{"compound": "subsurface interstitial O under the Pd(100) surface", "system": "1.6 O atoms/nm², most stable site 2.15 to 4.3 Å deep", "method": "rev-vdW-DF2", "remark": "this method missed its lab check on pure metals", "absorption energy (O taken from gaseous H2O minus H2, negative if exothermic) [eV]": 2.82, "energy relative to O on the surface [eV]": 1.88}
{"compound": "amorphous InGaZnO4", "system": "O atom (bonded to 2 In and 1 Ga; 3.11 Å from the defect) at an O vacancy (charge +2; the missing O was bonded to 2 In and 1 Zn; nearest metals In at 2.2 Å, Ga at 2.4 Å, Zn at 2.7 Å, Ga at 3.0 Å and In at 3.0 Å)", "method": "HSE06 on r2SCAN geometries", "remark": "such values missed their lab check; a learned potential made the glass", "quadrupole coupling C_Q of ¹⁷O [MHz]": 6.09}
{"compound": "a 6-atom Au cluster on monolayer WS2", "system": "unreacted with the surface", "method": "rev-vdW-DF2", "remark": "the same calculation in r2SCAN+rVV10 missed its lab check; the flat form isn't level", "energy of the heaped or upright form less the flat-lying form [eV]": -0.18}
{"compound": "an O vacancy with added H near the interface of amorphous Al2O3 on amorphous SiO2", "system": "1.2 Å into the amorphous Al2O3 from interface 1", "method": "TASK", "remark": "one site in one model; a metastable level in HSE06; the same calculation in HSE06 missed its lab check", "transition level above valence band of amorphous Al2O3 (+1/0) [eV]": 4.25, "transition level above valence band of amorphous Al2O3 (0/-1) [eV]": 3.18}
{"compound": "vapor-phase abstraction reaction of SiH2Cl2 with chlorine atoms producing SiHCl2 and HCl", "method": "ωB97M-V//ωB97X-D3(BJ)", "reaction enthalpy at 298 K [kJ/mol]": -45.3, "Gibbs energy of reaction at 100 °C and 1 bar [kJ/mol]": -57.1, "Gibbs energy of reaction at 200 °C and 1 bar [kJ/mol]": -60.2, "Gibbs energy of reaction at 300 °C and 1 bar [kJ/mol]": -63.3, "Gibbs energy of reaction at 400 °C and 1 bar [kJ/mol]": -66.3}
{"compound": "TiRuSi", "space_group": "Pnma, No. 62", "system": "structure optimized with r2SCAN, axes chosen so that c > a > b", "method": "PBEsol + Boltzmann transport with a constant mean free path", "remark": "the same calculation in r2SCAN missed its lab check; the mean Hall coefficient's sign depends on the scattering that is assumed", "ordinary weak-field Hall coefficient at 295 K (negative if electron-like) (field along a) [×10⁻¹⁰ m³/C]": 6.03, "ordinary weak-field Hall coefficient at 295 K (negative if electron-like) (field along b) [×10⁻¹⁰ m³/C]": -12.3, "ordinary weak-field Hall coefficient at 295 K (negative if electron-like) (field along c) [×10⁻¹⁰ m³/C]": -15.5, "ordinary weak-field Hall coefficient at 295 K (negative if electron-like) (averaged over directions) [×10⁻¹⁰ m³/C]": -7.26}
{"compound": "gaseous RuMeCl", "system": "name: chloro(methyl)ruthenium", "method": "PBE0-D3(BJ)//ωB97X-D3(BJ)", "remark": "a ground state's spin is unsure", "electronic energy of the triplet relative to the quintet [eV]": 0.20}
{"compound": "hydroxylated m-ZrO2(-111) with 4.5 × 10¹⁴ bridging OH/cm²", "system": "bis(ethylcyclopentadienyl)ruthenium adsorbed on a full inhibitor layer of (dimethylamino)trimethylsilane (bound by SiMe3(NMe2) + H* → SiC3H9* + C2H7N; 3.0 per nm²), surface cell area 1.33 nm²", "method": "optB88-vdW//r2SCAN+rVV10", "remark": "not checked against measurements", "molecular adsorption energy (negative if bound) [eV]": -0.76}